## Tl2SnTeBr2 (P3m1)
r2SCAN results
net moment: 0.00 μB/atom

## FeGeF6 (P-1)
r2SCAN+U results
net moment: 0.00 μB/atom

## PdBrCl (P3m1)
r2SCAN+rVV10 results
net moment: 0.00 μB/atom

## LaZn3P3 (P63/mmc)
r2SCAN results
net moment: 0.00 μB/atom

## nickel thiophosphate (C2/m)
r2SCAN results
net moment: 0.00 μB/atom

## delafossite PrCuO2
r2SCAN results
remark: 4f moments left out
net moment: 0.00 μB/atom

## ordered Cs0.75Li0.25Sn (P21)
r2SCAN results
net moment: 0.00 μB/atom

## MgMoO3 (Cc)
r2SCAN+U results
net moment: 0.40 μB/atom

## LuMn2Te5 (P4/nmm)
r2SCAN results
net moment: 0.00 μB/atom

## Ca13Ni2Zn4 (Immm)
r2SCAN results
net moment: 0.00 μB/atom

## Fe2CuBe3 (C2/m)
r2SCAN results
net moment: 0.00 μB/atom

## La2YGe6 (Pmm2)
r2SCAN results
net moment: 0.00 μB/atom

## vanadium trioxide (P-1)
r2SCAN+U results
net moment: 0.00 μB/atom

## LiSrAlP2 (I-4m2)
r2SCAN results
net moment: 0.00 μB/atom

## Ca2Co11Ni6 (R-3m)
r2SCAN results
net moment: 1.20 μB/atom

## TiAu2 (Immm)
r2SCAN results
net moment: 0.00 μB/atom